* CrHfWN3 [No. 156]: DFT-HSE06 bulk modulus 302 GPa
* SrPdCu2 [No. 166]: DFT-PBEsol bulk modulus 67 GPa
* LaYAl2 [No. 38]: DFT-PBEsol bulk modulus 53 GPa
* BaPbCu4O6 [No. 12]: SevenNet-0 (machine-learned potential) bulk modulus 88 GPa